rSCAN run on Li2S (Pnma), (010) surface, 9.4 Å film (remark: doubtful: it includes the strain energy of another functional's geometry) finished: surface energy per unit area = 0.61 J/m^2